Calculated properties

The etch step (*Ge)2(*GeH)Si(OH) + H2O(g) + H2O(g) → (*Ge)(*GeH)Si(OH)2 + *GeH + H2O(g) (H2O breaking the Si-Ge back bond, with a second H2O as the proton's relay) on hydrogen-passivated Si0.5Ge0.5(100)-2×1 surface with a single H bonded to every dimer atom (fourfold-coordinated Si, initially 1.66 Å from O and 2.39/2.39/2.46 Å from its Ge neighbors, 2.39 Å bond dissociates, 1.22 nm² simulation cell) was studied in HSE06-D3(BJ)//r2SCAN+rVV10 with a ωB97M-V cluster correction (remark: not checked against measurements; one random arrangement of the alloy), where its co-adsorption energy of both molecules before reaction (negative if bound) equals -0.89 eV, its reaction energy (from the separated reactants to the separated products) equals -0.35 eV, its reaction energy (from the separated reactants to the adsorbed products, before desorption) equals -0.74 eV and its desorption energy of the gaseous product equals 0.39 eV.